1. SbSeCl in R-3m, sheet, 2 layers: r2SCAN+D4 CBM depth below vacuum 4.5 eV